DFT results

crystal	symmetry	system	method	remark	²⁹Si Fermi contact term [MHz]	anisotropic ²⁹Si hyperfine constant b (A∥ = a + 2b) [MHz]
Si (silicon)	-	interstitial B atom, charge 0, spin 1/2, about Cs symmetry, nucleus: Si with 1 B at 2.02 Å and 3 Si at 2.35 to 2.38 Å, 2.02 Å from the atom with the most spin	r2SCAN on HSE06 geometries	this charge is never the stable one; the isotropic part lacks core polarization	-18.5	-0.66
4H-silicon carbide	P63mc, no. 186	defect pair of a C vacancy and C-site F, 4H polytype, charge 0, spin 1/2, on the quasi-cubic site of C and the quasi-cubic site of C, about C1 symmetry, nucleus: Si with 4 C at 1.85 to 1.90 Å, 2.9 Å from the atom with the most spin	DD-PBE0 on HSE06 geometries	the isotropic part lacks core polarization	-27.2	-1.89
quartz (silica)	P3221, no. 154	interstitial C atom, charge +1, spin 1/2, about C1 symmetry, nucleus: Si with 3 O at 1.58 Å and 1 C at 1.97 Å, 2.69 Å from the atom with the most spin	PBEsol on HSE06 geometries	a lower, rearranged state exists; the isotropic part lacks core polarization	-171	-15.2